Computed values

According to PET-OMAD-S (machine-learned potential), ordered Hg0.875Zn0.125Se0.375Te0.625 [R3m] has an incompressibility of 44 GPa. At the PET-OMat-S (machine-learned potential) level, NiZnGa2 [P-3m1] shows an incompressibility of 39 GPa. According to PET-MAD-S 1.6 (machine-learned potential), Ta2V3CN4 [Cm] has an incompressibility of 298 GPa. According to rSCAN, Sn3Se2Te [P-3m1] has an incompressibility of 50 GPa. At the GFN1-xTB (tight binding) level, In5BN6 [Cm] shows an incompressibility of 98 GPa. At the MACE-MPA-0 (machine-learned potential) level, ZnMnTe2 [C2/m] shows an incompressibility of 50 GPa. According to PET-OMat-S (machine-learned potential), HfNbTiN3 [P3m1] has an incompressibility of 264 GPa. According to PBE, ordered AlAs0.75P0.25 [P-43m] has an incompressibility of 71 GPa. At the PBE+D3(BJ) level, alpha-Sn [Fd-3m] shows an incompressibility of 37 GPa. Experiment gives it a bulk modulus of 42.5 GPa (semiconducting form). According to PET-OMAD-S (machine-learned potential), Ga5Sb4Bi [I-4m2] has an incompressibility of 46 GPa. According to PET-OMAD-S (machine-learned potential), Li6CuZn [P-6m2] has an incompressibility of 24 GPa. According to PET-OMat-S (machine-learned potential), ordered Ru2Hf0.5Ti0.5Si2 [P4/mmm] has an incompressibility of 188 GPa. At the MACE-MPA-0 (machine-learned potential) level, ordered Mg0.25Cd0.25Zn0.5S [P3m1] shows an incompressibility of 60 GPa. At the PBE level, LiAg7 [Fm-3m] shows an incompressibility of 80 GPa. According to PBE, zinc blende InN has an incompressibility of 121 GPa. Experiment gives InN (wurtzite, P63mc) a bulk modulus of 125.5 GPa (X-ray diffraction). At the MACE-MPA-0+D3(BJ) (machine-learned potential) level, BaAl2ZrO6 [P4/mmm] shows an incompressibility of 183 GPa. According to MACE-MPA-0 (machine-learned potential), ThZr2O6 [C2/m] has an incompressibility of 129 GPa. According to MACE-MPA-0 (machine-learned potential), rock salt TaC [Fm-3m] has an incompressibility of 385 GPa. Experimentally, it has a bulk modulus of 330 GPa. According to PBE+D3(BJ), MgSnO2 [I4mm] has an incompressibility of 68 GPa. According to GFN1-xTB (tight binding), ZrTi5N6 [C2/m] has an incompressibility of 231 GPa. At the PBEsol level, alpha-Ge shows an incompressibility of 68 GPa. Experiment gives it a bulk modulus of 75 GPa (4-coordinated). According to PBEsol, cubic BaSnO3 has an incompressibility of 142 GPa. In the lab, it shows a bulk modulus of 145.87 GPa (cubic, ceramic, 298 K, about 95% dense, derived from measured E and G). At the PET-OMat-S (machine-learned potential) level, TiWN [P3m1] shows an incompressibility of 237 GPa. At the SevenNet-0 (machine-learned potential) level, CaMnIrP2 [I-4m2] shows an incompressibility of 123 GPa.